According to DFT-PBEsol, the (100) surface of Y2RhSn [P21/m] (11.6 Å film) has a calculated band gap of 0.0 eV. At the PET-OMat-S (machine-learned potential) level, BPSe₄ [I4̄, tetragonal] (remark: without LO-TO splitting) shows a highest Γ-point phonon frequency of 582 1/cm. According to DFT (r2SCAN), Hf₃MnRu₂ [P4/mmm, tetragonal] has a net magnetization of 0.0 μB/atom. According to DFT-PBEsol, Y₂Cu₂Ga [Cmmm, orthorhombic] (remark: without LO-TO splitting) has a highest Γ-point phonon frequency of 216 1/cm. At the DFT (r2SCAN) level, a bismuth substitutional on magnesium in MgGa₂Te₄ [I4̄, tetragonal] (1 in 5) (remark: doubtful: a missing or small moment may come from starting with too little spin, or none) shows an energy of substitution of 3.2 eV. According to SevenNet-0 (machine-learned potential), RuRh2NiAl4 [P4mm] has a bulk modulus of 183 GPa. According to DFT (r2SCAN), Au3Ag2In [P-6m2] has a volume of 18 A^3/atom. At the DFT (r2SCAN) level, the (100) surface of ErTiSi [P4/nmm] (4.0 Å film) shows a N(E) within ~0.2 eV of E_F of 1.850 states/eV per atom, a spin polarisation in the vicinity of the Fermi level of -69.92 % and a largest local magnetic moment (spin contribution) of 2.883 μB. According to DFT-PBEsol, the neutral manganese vacancy in VMoMnFeAl [R3m, rhombohedral] (35-atom cell) has a N(E) within ~0.4 eV of E_F of 0.702 states/eV per atom. According to hybrid DFT (HSE06), ZnCdIn₂Ga₂Se₄Te₄ [C2, monoclinic] has an E_f of -0.6 eV/atom. At the DFT (r2SCAN) level, the (100) surface of Ba2SnBi2 [P4/mbm] (16.8 Å film) shows a ⟨d_NN⟩ of 3.259 Å, a vertical distance between the film's topmost and bottommost nuclei of 16.58 Å and a minimum interatomic distance of 2.960 Å. At the r2SCAN+rVV10 level, CsRb₂IrO₄ [I4̄m2, tetragonal] shows a largest local magnetic moment (spin contribution) of 0.781 μB.